Task: estimate the B3LYP-D4/C-PCM result for the second transition structure for H2O2 oxidation of the In-As bond in water, In(OH)2(H2O)-AsH2 cluster representing InAs (1 further explicit water, etchant at 1 mol/L, multistep oxidation; at this point: In-O forms).
Answer: In–As distance to the leaving group 2.686 Å, imaginary-mode frequency νi (magnitude) 78 cm⁻¹, bond-forming In–O distance 3.173 Å and attack angle relative to the bond to the leaving group 71 °